1. LiGe₃As₃ (R3m, #160): r2SCAN+rVV10, from the optical spectrum plasma frequency ωp of the free electrons 3.67 eV